First-principles data

When CuCo2Ni [I-4m2] is calculated with EAM (force field), the stiffness matrix element C44 is 105.7 GPa, the isotropic Poisson ratio (VRH) is 0.319, the polycrystalline P-wave velocity is 5.391 km/s, the S-wave velocity of the polycrystalline material is 2.781 km/s and the Debye temperature ΘD from the average sound velocity is 413.9 K.
When MnCoGe [I4mm] is calculated with SevenNet-l3i5 (machine-learned potential) (remark: doubtful: it relaxed to a cell whose proportions differ from the given one's by over 8%), the stiffness matrix element C44 is 82.88 GPa, the isotropic Poisson ratio (VRH) is 0.335, the polycrystalline P-wave velocity is 4.734 km/s, the S-wave velocity of the polycrystalline material is 2.360 km/s and the Debye temperature ΘD from the average sound velocity is 338.9 K.
We ran PET-OMat-S (machine-learned potential) on IrNi2Sn [P4/mmm] and found that its stiffness matrix element C44 is 102.5 GPa, its isotropic Poisson ratio (VRH) is 0.317, its polycrystalline P-wave velocity is 4.812 km/s, its S-wave velocity of the polycrystalline material is 2.491 km/s and its Debye temperature ΘD from the average sound velocity is 344.6 K.
We ran PBEsol on AgLiSi2 [No. 187] and found that its stiffness matrix element C44 is -3.28 GPa.
When ZnZr3N2 [No. 194] is calculated with PET-MAD-S 1.6 (machine-learned potential), the stiffness matrix element C44 is 82.99 GPa, the isotropic Poisson ratio (VRH) is 0.255, the polycrystalline P-wave velocity is 6.282 km/s, the S-wave velocity of the polycrystalline material is 3.603 km/s and the Debye temperature ΘD from the average sound velocity is 486.3 K.
We ran MACE-MPA-0 (machine-learned potential) on ScPbIO6 [P312] (on the lattice of GaPbIO6) and found that its stiffness matrix element C44 is 41.35 GPa, its isotropic Poisson ratio (VRH) is 0.341, its polycrystalline P-wave velocity is 5.202 km/s, its S-wave velocity of the polycrystalline material is 2.557 km/s and its Debye temperature ΘD from the average sound velocity is 349.9 K.
When Co3CuO [Pm-3m] is calculated with r2SCAN, the stiffness matrix element C44 is 62.83 GPa, the max. atomic spin moment ms is 1.480 μB, the isotropic Poisson ratio (VRH) is 0.305, the polycrystalline P-wave velocity is 5.963 km/s, the S-wave velocity of the polycrystalline material is 3.158 km/s and the Debye temperature ΘD from the average sound velocity is 479.5 K.
When AlInSi2S6 [P312] is calculated with MACE-MPA-0+D3(BJ) (machine-learned potential), the stiffness matrix element C44 is 4.79 GPa and the isotropic Poisson ratio (VRH) is 0.256.